Simulation summary

- trigonal Co2IrLu3 [P-3m1], in the Sc3IrCo2 lattice: r²SCAN DOS near EF (about ±0.4 eV) 0.334 states/eV per atom, spin polarisation of the electronic states near the Fermi level 11.83 %, largest atomic spin magnetic moment 0.984 μ_B
- orthorhombic KTlS [Pnma]: PBEsol speed of sound (shear waves, polycrystal) 1.139 km/s, Debye temperature derived from elastic moduli 123.2 K
- Rn [P63/mmc]: HSE06+D3 ρ 4.782 g/cc, average nearest-neighbour interatomic distance 4.777 Å, lattice parameter along the a axis 4.777 Å, length of lattice vector c 7.804 Å, average of the 12 shortest interatomic distances from the Rn site 4.777 Å
- monoclinic Sn2VSe6 [C2/m], [010] axis strained by +3%, remaining dimensions unchanged: MS-PBEl magnetization M 0.13 Bohr magnetons per atom
- monoclinic VTiHfSe6 [Cm], +3% [010] uniaxial strain: BEEF-vdW DOS near EF (about ±0.2 eV) 0.542 states/eV per atom, spin polarisation of the electronic states near the Fermi level 79.50 %, largest atomic spin magnetic moment 1.288 μ_B, energy relative to the unstrained structure 5.539 meV/atom, σ_uniaxial (tensile > 0) 2.287 GPa
- tetragonal Co2Rh2Y4BC [I4/mmm], -1% [001] uniaxial strain: PBEsol atomic volume 17.2 Å3/atom
- TaP [Cmcm]: PBEsol atomic volume 14.9 Å3/atom
- tetragonal BaRb2SiSe4 [I-42m]: SG4 minimum optical phonon frequency ω_min at the Γ point (imaginary modes negative) -29.33 cm^-1, ⟨ε∞⟩ 4.281, static refractive index n(0) averaged over directions 2.069, birefringence n∥ − n⊥ relative to the optic axis 0.111